Calculated properties

We ran HSE06 on a defect pair of a N substitutional on O and a N substitutional on O (N(O)–N(O)) in monoclinic hafnium oxide (charge +3, spin 1/2, on the O site with 3 Hf at a mean 2.08 Å and the O site with 3 Hf at a mean 2.08 Å, about C1 symmetry, nucleus: O with 4 Hf at 2.03 to 2.32 Å, 3.59 Å from the atom with the most spin) and found that its a_iso(¹⁷O) is -3.23 MHz, its electron–nuclear dipolar coupling constant T for ¹⁷O (A∥ = A_iso + 2T) is -1.62 MHz, its nuclear quadrupole coupling constant of ¹⁷O is 0.94 MHz, its EFG asymmetry parameter η is 0.01, its integrated spin magnetization in the atom's Voronoi volume is 0.011 electrons and its p-projected spin magnetization within the atom's PAW sphere is 0.007 electrons. When the aqueous cleavage of the Si-N bond of SiH-NH at a corner of the cage Si4(NH)6, whose other corners bear H (a cluster model of silicon nitride) by acid hydrolysis with H3O⁺ (3 additional explicit water molecules, 1 M etchant, associative mechanism) is calculated with LC-ωPBE-D3(BJ)/SMD//B3LYP-D4 (remark: this method missed its lab check; a structure keeps a stray imaginary mode), the ΔG of the second intermediate vs. separated reactants (adduct, 25 °C) is -31.2 kJ/mol. When the reaction [C5H13O2Si]* + Ru(chd)(CO)3 → [C5H13O2Si]Ru(chd)(CO)2* + CO (Ru(chd)(CO)3 = tricarbonyl(1,3-cyclohexadiene)ruthenium) at a full inhibitor layer of trimethoxy(propyl)silane (bound by Si(nPr)(OMe)3 + H* → SiC5H13O2* + CH4O; 2.8 per nm²) on a-SiO2 slab with 4.1 surface OH per nm² (1.45 nm² surface unit cell) is calculated with r²SCAN+rVV10 (remark: not checked against measurements; one patch of a glass that a learned potential made; the slab has a lower form), the energy change of reaction from isolated reactants to adsorbed products is 1.11 eV and the ΔE, separated reactants → separated products is 1.24 eV. We ran a collision-limit estimate on ωB97M(2)//PBE0-D3(BJ) on the gas-phase reaction BiMe2(OMe) → BiMe2 + OMe (remark: not checked against measurements) and found that its log10 k∞ (s⁻¹), upper bound, 200 °C is -9.6, its log10 k∞ (s⁻¹), upper bound, 300 °C is -4.7 and its log10 k∞ (s⁻¹), upper bound, 400 °C is -1.3. When Be on Zr's site in monoclinic ZrO2 (P21/c) is calculated with G0W0 from r²SCAN + r²SCAN relaxation energies (remark: the host's gap may be too narrow; the carriers probably lie mostly on the host's atoms; not converged with the cell's size; not checked against measurements), the (+/2+) double donor level above the valence band is 1.07 eV. We ran r²SCAN+rVV10 on SiH2I2 on the hydroxylated (111) surface of cubic bixbyite Y2O3, 3.1 bridging OH nm⁻² (coverage 0.52 per nm², reacted: split into SiH2 (on O) and 2 × I (on Y), 2 I-Si bonds opened) (remark: not checked against measurements; other products may be lower) and found that its adsorption energy with surface reaction, referenced to the gas-phase molecule (exothermic negative) is -5.05 eV. We ran ωB97X-D3(BJ) on the precursor complex in the gas-phase ligand metathesis of MoCl4 with SiH2I2 giving MoCl3I and SiH2ClI (triplet state) and found that its Mo-Cl internuclear distance for the bond broken in going from reactants to products is 2.25 angstrom, its Mayer bond order of the reaction's scissile Mo–Cl bond is 1.03, its Si-I internuclear distance for the bond broken in going from reactants to products is 2.45 angstrom, its Mayer bond order of the reaction's scissile Si–I bond is 1.01, its r_Mo–I (bond formed during the reaction) is 2.90 angstrom and its MBO(Mo–I) for the bond formed during the reaction is 0.47. We ran B2GP-PLYP-D3(BJ)//ωB97X-D3(BJ) on the gas-phase dissociative electron attachment e⁻ + NbO(OMe)2 → Nb(OMe)2 + O⁻ (remark: not checked against measurements) and found that its thermochemical onset at 0 K is 5.98 eV. We ran LAK on r²SCAN geometries on a Zn atom (bonded to 4 O at 1.95 to 2.03 Å) in In-Ga-Zn oxide (amorphous, 2:1:2 metal atomic ratio) (defect-free quenched configuration #4) (remark: such values missed their lab check; a learned potential made the glass) and found that its C_Q(⁶⁷Zn) is -17.9 MHz. We ran optB88-vdW//r²SCAN+rVV10 on the reaction [C11H19O2]* + HfCl4 → Cl* + [C11H19O2]HfCl3* at a full inhibitor layer of 2,2,6,6-tetramethyl-3,5-heptanedione (enol) (bound by Hthd → C11H19O2* + ½ H2; 1.3 per nm²) on bare W(110) (1.48 nm² cell) (remark: not checked against measurements; from a constrained structure, not a true saddle; the top may be a constrained point on the way into the layer) and found that its transition-state energy relative to the separated reactants is 0.19 eV. We ran RPBE ΔSCF on r²SCAN+rVV10 geometries on a surface Si atom (bonded to 4 Ti and 3 Si, and to Si of the adsorbate; level with the adsorbate-free surface's top heavy atom) beside reacted SiH2(NHtBu)2 (split into C8H21N2Si (on Si and Ti) and H (on Si)) on clean (001) face of TiSi2 in the C54 structure (θ = 0.64 nm⁻²) (remark: its lab check passed, but had no case like this; the thin slab distorts; the surface is metastable, as it has a lower form; other products may be lower) and found that its BE(Si 2p3/2) relative to the Fermi edge with single-line experimental calibration is 99.30 eV and its Si 2p3/2 binding energy shift relative to the substrate peak is 0.22 eV. We ran HSE06 on r²SCAN+rVV10 geometries on Co-doped monoclinic ZrO2 (P21/c) with Co on 3.12% of cation sites and charge-compensating vacancies on 1.56% of O sites (stress-free, Zr31CoO63 SQS supercell, one configuration) (remark: not checked against measurements) and found that its computed Eg (counting any defect levels) is 4.38 eV. We ran r²SCAN+rVV10//rev-vdW-DF2 on the reaction cyclo[C(CH3)CH2CH2CH2CH2CH]* → cyclo[C(CH3)CH2CH2CH2CHCH]* + H* on Mo(110) (remark: the same calculation in rev-vdW-DF2 missed its lab check) and found that its forward activation barrier from the adsorbed reactant is 0.17 eV and its transition-state energy relative to the gas-phase reactant is -1.61 eV. When an inhibitor layer of acetylacetone (enol) (bound by Hacac → C5H7O2* + H*) on W native oxide, modeled as a-WO3 with 4.1 OH/nm² (1.46 nm² surface unit cell) is calculated with optB88-vdW//r²SCAN+rVV10 (remark: r2SCAN+rVV10 missed its lab check on layers' densities and losses; one more molecule would fit; one patch of a glass that a learned potential made; this layer may not form), the stepwise reaction energy per added molecule for a coverage increase from 0 to 0.7 molecules/nm² is -1.35 eV and the stepwise reaction energy per added molecule for a coverage increase from 0.7 to 1.4 molecules/nm² is -0.25 eV. When the removal of one hydrogen atom from an isolated Mo(O)H2 molecule to leave Mo(O)H is calculated with PBE0-D3(BJ)//ωB97X-D3(BJ) (remark: not checked against measurements), the dissociation energy at 0 K is 2.84 eV. When KNbO3 (perovskite) ((001) film, -3% epitaxial strain, P4mm structure, pseudocubic cell with a ≤ b) is calculated with PBEsol on r²SCAN+rVV10 geometries (remark: this method missed its lab check), the a-axis high-frequency permittivity ε∞ is 5.76, the ε^∞_bb is 5.76 and the ε∞ along c is 4.49. We ran ωB97X-D3(BJ) on gaseous TaH2Cl3⁺ (doublet, rearranged, cation of: trichlorodihydridotantalum) and found that its shortest d(Ta–H) is 2.194 angstrom and its shortest d(Ta–Cl) is 2.202 angstrom. We ran ωB97M-V//ωB97X-D3(BJ) on the gas-phase dissociative electron attachment e⁻ + CF2=CFCH=CH2 → CH2CHCFCF + F⁻ (parent molecule: 1,1,2-trifluoro-1,3-butadiene) (remark: not checked against measurements) and found that its thermochemical onset at 0 K is 2.23 eV. When a defect pair of a C vacancy and a C vacancy (V(C)–V(C)) in 4H-silicon carbide (4H polytype, charge +2, on the C site with 4 Si at 1.89 Å and the C site with 4 Si at 1.88 to 1.90 Å, atom: Si with 3 C at 1.84 to 1.87 Å, 2.0 Å from the defect) is calculated with PBEsol ΔSCF on r²SCAN geometries (remark: such values missed their lab check; the frozen core may make Si's shifts 10 to 20% too large), the Si 2p binding energy shift with respect to the corresponding site in the pristine bulk is 0.78 eV and the Si 2p binding energy minus its site-averaged value in the defect-free lattice is 0.81 eV. When gaseous BrF2 (name: bromine difluoride) is calculated with ωB97M-V//ωB97X-D3(BJ), the Br 4p weight in the excess-electron MO of the relaxed anion is 71 %, the F 2p weight in the excess-electron MO of the relaxed anion is 29 % and the root-mean-square (RMS) radius of the orbital occupied by the extra electron in the geometry-optimized anion is 1.5 angstrom. We ran RPBE on Sc-site Si at the [001] symmetric tilt Σ5 (210) boundary in the L1₂ intermetallic Al3Sc (one solute per 1.12 nm² of boundary area) (remark: not checked against measurements; the solute relaxes over 1 Å off that site) and found that its lowest segregation energy, referenced to a substitutional site in bulk Al3Sc (negative values favour segregation) is -1.05 eV. When an intermediate in the gas-phase ligand metathesis MoBr4 + AlCl3 → MoBr3Cl + AlBrCl2 (triplet electronic state, with both the bonds the reaction breaks and those it forms) is calculated with ωB97M-V//ωB97X-D3(BJ) (remark: not checked against measurements), the relative enthalpy ΔH at 298 K (isolated reactants taken as zero) is -75.1 kJ/mol. When the gas-phase dissociation BF2I → BFI + F is calculated with PBE0-D3(BJ)//ωB97X-D3(BJ) (remark: not checked against measurements), the dissociation energy at 0 K is 6.92 eV. We ran LAK ΔSCF on r²SCAN geometries on an In atom (neighbours O at 2.12, 2.15, 2.17 and 2.26 Å; H at 1.85 Å; nearest metal Zn at 3.14 Å; 1.85 Å from the defect) at an O vacancy holding two H (charge 0; as two H on metals; the missing O was bonded to 1 In, 1 Ga and 1 Zn; nearest metals Zn at 1.9 Å, Ga at 1.9 Å, In at 2.3 Å, Zn at 3.4 Å and Zn at 3.5 Å) in amorphous In-Ga-Zn oxide (In:Ga:Zn = 5:1:6) (remark: not checked against measurements; a learned potential made the glass) and found that its In 3d XPS binding energy shift vs. the mean over In atoms in the defect-free film is 0.13 eV. We ran PBEsol + Landauer transport on the CsCl-type RuAl Σ9 (221)[1-10] symmetric tilt grain boundary with interstitial H (solute concentration per unit boundary area: 1.25 nm⁻²) (remark: the same calculation in r2SCAN missed its lab check on pure metals' clean boundaries; may not be converged) and found that its solute contribution to the specific grain boundary resistance is 0.028 fΩ m², its area-specific resistance is 0.847 fΩ m², its electron reflection coefficient R (mean) is 53.9 % and its areal Landauer conductance is 0.6360 ×10¹⁵ S/m². We ran rev-vdW-DF2 on cyclo[CH2CH2CH2CH2CH2] adsorbate on the Si-terminated (112) facet of tetragonal MoSi2 and found that its maximum C–C bond distance in the adsorbate is 1.55 angstrom. We ran harmonic transition-state theory on optB88-vdW//rev-vdW-DF2 on the reaction B2* → 2 B* on Ru/Si-terminated CsCl-type RuSi(110) (remark: the same calculation in rev-vdW-DF2 missed its lab check on barriers) and found that its log10 of the forward rate constant in s⁻¹ at 200 °C is 6.8, its log10 of the forward rate constant in s⁻¹ at 300 °C is 7.9, its log10 of the forward rate constant in s⁻¹ at 400 °C is 8.7 and its common logarithm of the rate constant of the back reaction in s⁻¹ per site, at 300 °C and unit coverages is 10.7. When nickel monoaluminide (No. 221) (under (112)[-1-11] shear, all other stress components relaxed) is calculated with r2SCAN, the d_min(Ni–Ni) at peak stress (neighbor pairs of the unstrained lattice) is 2.59 angstrom, the max. Ni-Ni interatomic distance at max. stress (zero-strain neighbor list) is 3.56 angstrom, the d_min(Al–Al) at peak stress (neighbor pairs of the unstrained lattice) is 2.59 angstrom, the max. Al-Al interatomic distance at max. stress (zero-strain neighbor list) is 3.56 angstrom, the smallest nickel–aluminum separation at maximum stress between atoms that were neighbours at zero strain is 2.48 angstrom and the length of the longest original Ni–Al bond at the stress maximum is 2.63 angstrom. When the gas-phase reaction PH2(NHtBu) → PH2 + NHtBu is calculated with PBE0-D3(BJ), the r(P-N), leaving ligand, reactant geometry is 1.692 angstrom, the total Wiberg-Mayer bond order to the dissociating ligand is 0.99, the relaxed force constant of the breaking bond is 377 N/m, the q_Bader(LG), reactant (LG = leaving group) is -0.69 e and the electronic dissociation energy to unrelaxed fragments is 319 kJ/mol. We ran RPBE on the (31-44) twin boundary in WC-type WC (remark: not checked against measurements) and found that its excess energy of the grain boundary per unit area is 3.639 J m-2. We ran r2SCAN on an O atom (bonded to 1 Ga and 3 Zn; 2.56 Å from the defect) at an O vacancy (charge +2; the missing O was bonded to 1 In, 1 Ga and 1 Zn; nearest metals Zn at 1.7 Å, In at 2.1 Å, Ga at 2.9 Å, Zn at 3.2 Å and Zn at 3.5 Å) in amorphous InGaZnO4 (cooled at 270 K/ps) (remark: not checked against measurements; a learned potential made the glass; includes a lasting rearrangement of the glass; without the cell's charged background, about 0.2 eV higher per unit of positive charge; with the core hole its sign may differ) and found that its ΔEB(O 1s, initial state) with respect to the pristine-film O average is 0.61 eV and its initial-state contribution to the O 1s binding energy shift, referenced to the same atom with no defect present is 0.71 eV. When the gas-phase reaction NbCl5(OMe2) → NbCl5 + Me2O is calculated with CCSD(T)//PBE0-D3(BJ) (remark: not checked against measurements), the BDE_298 is 79.3 kJ/mol.